Task: estimate the HSE06-D3(BJ)//r2SCAN+rVV10 result for the reaction AsHC(CH3)3* → AsH* + H* + CH2C(CH3)2(g) (β-hydride elimination; the group's β H atom goes to a surface Ga atom that is two bonds from its site) at a threefold atom at the trench's edge and the dimer atom that it bears (Ga-AsHC(CH3)3 and As-H) on otherwise clean (001) surface of GaAs in the β2(2×4) structure (2.55 nm² cell) (remark: not checked against measurements; a lower path may exist; the reference surface relaxed to a lower form).
Answer: activation barrier 2.81 eV and reverse barrier (from an intermediate) 1.40 eV

Task: estimate the RPBE//r2SCAN+rVV10 result for the etch step *Al + *NH + HF(g) + NH3(g) → *Al-F + *NH-H + NH3(g) (HF splitting its H-F bond over Al and NH, with NH3 as the proton's relay) on AlN(10-10), with one NH2 on each top Al and one H on each top N (0.93 nm² cell) (remark: not checked against measurements; a barrierless path may exist; a higher saddle may lie on the way; other bonds change too; the saddle covers only a later part of the step).
Answer: activation barrier (from an intermediate) 0.67 eV, transition-state energy (relative to the separated reactants) -0.07 eV and overall barrier (largest rise from any state to a later one, desorption included) 0.67 eV

Task: estimate the HSE06-D3(BJ)//r2SCAN+rVV10 result for the reaction (O)2Zr(C5H5)(NMe2)* + H2O → (O)2Zr(C5H5)(OH)* + HNMe2 (co-reactant's ligand exchange; following O-H* + ZrCp(NMe2)3 → O-Zr(C5H5)(NMe2)2* + HNMe2 and then O-H* + O-Zr(C5H5)(NMe2)2* → (O)2Zr(C5H5)(NMe2)* + HNMe2; the grafted Zr is bonded to two O of the surface) on amorphous SiO2 with 4.1 OH per nm² (1.45 nm² cell) (remark: r2SCAN+rVV10 missed its lab check on barriers; a higher saddle may lie on the way; one patch of a glass that a learned potential made; the reference surface relaxed to a lower form).
Answer: activation barrier (from the adsorbed state) 0.64 eV, transition-state energy (relative to the separated reactants) -0.01 eV, reverse barrier (from the adsorbed products) 0.95 eV and overall barrier (largest rise from any state to a later one, desorption included) 0.64 eV

Q: What does RPBE//r2SCAN+rVV10 give for the etch step *GeF + *O + HF(g) + HF(g) → *GeF-F + *O-H + HF(g) (HF splitting its H-F bond over GeF and O, with a second HF as the proton's relay) on fluorinated tetragonal (rutile) GeO$_2$(110) with surface densities of 5.6 nm⁻² terminal F and 5.6 nm⁻² bridging F (1.07 nm² cell) (remark: not checked against measurements; other bonds change too; sensitive to the slab's thickness)?
A: The activation barrier (from the adsorbed state) is 2.41 eV, the transition-state energy (relative to the separated reactants) is 2.26 eV and the reverse barrier (from the adsorbed products) is 1.05 eV.

Q: What does RPBE//r2SCAN+rVV10 give for the reaction SiH(NMe2)3 → SiH(NMe2)2* + NMe2* (dissociative adsorption) on unfunctionalized a-InGaZnO$_4$ (1.16 nm² cell) (remark: r2SCAN+rVV10 missed its lab check on barriers; a higher saddle may lie on the way; one patch of a glass that a learned potential made)?
A: The activation barrier (from the adsorbed state) is 1.16 eV, the transition-state energy (relative to the separated reactants) is 0.71 eV and the reverse barrier is 0.42 eV.

Q: What does rev-vdW-DF2//r2SCAN+rVV10 give for the etch step XeF2(g) → F (on 1 Pt) + XeF (on 1 Pt) (XeF2 breaking its Xe-F bond) on pristine Pt(111) surface (1.07 nm² cell) (remark: not checked against measurements; a structure isn't fully relaxed; its electronic state is in doubt)?
A: The activation barrier (from the adsorbed state) is 0.03 eV, the transition-state energy (relative to the separated reactants) is -0.30 eV, the reverse barrier is 0.81 eV and the overall barrier (largest rise from any state to a later one) is 0.03 eV.

Q: What does r2SCAN+rVV10 give for the etch step (*O)(*Si)(*SiF)SiF + HF(g) → (*O)(*Si)SiF2 + *SiHF (HF breaking the Si-Si dimer bond; O inserted in one of its back bonds) on (2×1)-reconstructed Si(100) surface with each dimer atom capped by a single F (1.18 nm² cell) (remark: this method missed its lab check on barriers)?
A: The activation barrier (from the adsorbed state) is 1.63 eV.

Task: estimate the HSE06-D3(BJ)//r2SCAN+rVV10 result for the etch step (*Ge)2GeF2 + F(g) → (*Ge)GeF3 + *Ge• (F• breaking the Ge-Ge back bond; once the site has reacted with 1 F2) on mono-F-terminated Ge(100)-(2×1) (one F bonded to each dimer atom) (1.28 nm² cell) (remark: this method missed its lab check on barriers; a barrierless path may exist; any barrier to the etchant's arrival is left out; its electronic state is in doubt; no saddle was found; semilocal DFT tends to lower or remove radicals' barriers).
Answer: activation barrier (from the start of the path) -0.13 eV and overall barrier (largest rise from any state to a later one) 0.00 eV